First-principles data

formula	space group	case	theory	result
Ni2SnSb	No. 57	(010)-oriented surface, slab thickness = 10.2 Å	LDA	computed band gap Eg 0.0 eV
MgPt2Ga	No. 123	Ag dopant on a Pt site (Ag_Pt), 1 in every 16 substituted	HSE06	substitution energy E_sub 1.9 eV